Calculated properties

Calculations on the band of the Ge-H stretch of GeH2 bonded to two Si (the higher in wavenumber of 2 such; one mode per cell) at the reacting site before the step H* + H* → H2(g) (with both atoms from the first of two neighbouring top atoms that aren't dimerised (SiH-H and GeH-H); each site atom also has an outer H) on H-terminated Si(001)-(2×1) (computational cell 2.4 nm² in area) with rev-vdW-DF2 yield a harmonic wavenumber of 2038 cm-1.

Calculations on Sn substituting for Si neighboring a H interstitial defect in α-quartz SiO2 (P3_221) (charge +1, C1 symmetry, local vibrational mode: the highest of 2, mainly a stretch of O-H) with HSE06 at r²SCAN's lattice (remark: rough, as the stretch pulls hard on its neighbours) yield a harmonic wavenumber of 3391 cm-1.

With DFT-PBEsol, we obtain for the band of the rock of GeH3 bonded to Ge (2 modes per cell) at the reacting site after the step GeH4(g) → GeH3* + H* (at two bonded surface atoms (bare Ge and bare Ge)) on otherwise H-passivated (110) surface of Ge (computational cell 1.4 nm² in area) (remark: the product may have lower forms) a harmonic wavenumber (intensity-weighted mean) of 434 cm-1.

With DFT-PBEsol, we obtain for the band of the N-H stretch of hydrogen-bonded NH bonded to two Si (the higher in wavenumber of 2 such; one mode per cell) at the reacting site after the step N-H* + SiMe3Cl → N-SiMe2Cl* + CH4 on (0001)-oriented β-Si3N4 with 6.0 NH2 and 6.0 NH surface species per nm² (computational cell 1.5 nm² in area) (remark: such values missed their lab check in r2SCAN+rVV10; the product may have lower forms) a harmonic wavenumber of 3093 cm-1.

With ωB97X-D3(BJ), we obtain for gaseous ClO3 (name: chlorine trioxide) a harmonic wavenumber (mode 1 of 6 in ascending order) of 502 cm-1, a harmonic wavenumber (mode 2 of 6 in ascending order) of 502 cm-1, a harmonic wavenumber (mode 3 of 6 in ascending order) of 590 cm-1, a harmonic wavenumber (mode 4 of 6 in ascending order) of 1007 cm-1, a harmonic wavenumber (mode 5 of 6 in ascending order) of 1172 cm-1 and a harmonic wavenumber (mode 6 of 6 in ascending order) of 1172 cm-1.

With RPBE at r²SCAN's lattice, we obtain for C on the Si site neighboring Mg substituting for Si in 4H-SiC (P6_3mc) (4H polytype, charge 0, C1 but nearly Cs symmetry, local vibrational mode: the 3rd highest of 4, mostly of atoms other than the defect's C, in a phonon gap) (remark: its lab check passed, but had no case like this; the ground state's spin is unsure) a harmonic wavenumber of 679 cm-1.

Calculations on C substituting for O neighboring In substituting for Hf in monoclinic HfO2 (P2_1/c) (charge 0, at a 3-fold site of O, C1 symmetry, local vibrational mode: the only one, mainly a stretch of O-C) with HSE06 at r²SCAN's lattice (remark: its lab check passed, but had no case like this) yield a harmonic wavenumber of 932 cm-1.

Calculations on Fe substituting for Ga neighboring a H interstitial defect in α-GaN (charge +1, C3v symmetry, local vibrational mode: the highest of 3, mainly a stretch of N-H) with DFT-r2SCAN yield a harmonic wavenumber of 3441 cm-1, a harmonic wavenumber (D in place of the defect's H) of 2508 cm-1 and a harmonic wavenumber (¹⁵N in place of ¹⁴N at an N 1.02 Å from the defect's H) of 3434 cm-1.

Calculations on the band of the Hf-O stretch of O bonded to C and Hf (one mode per cell) at the reacting site after the step O-H* + Hf(MeCp)2Me(OMe) → O-Hf(MeCp)2(OMe)* + CH4 on hydroxylated α-Al2O3(0001), with 15.3 bridging OH per nm² (1.4 nm² cell) with DFT-PBEsol (remark: such values missed their lab check in r2SCAN+rVV10; the product may have lower forms; less sure, as it couples to atoms that were held) yield a harmonic wavenumber of 407 cm-1.

Calculations on Y substituting for Hf neighboring a H interstitial defect in HfZrO4 (Pc) (polar orthorhombic phase, Hf and Zr in alternate (001) planes, charge -2, C1 symmetry, local vibrational mode: the 3rd highest of 3) with DFT-r2SCAN yield a harmonic wavenumber of 1117 cm-1 and a harmonic wavenumber (D in place of the defect's H) of 828 cm-1.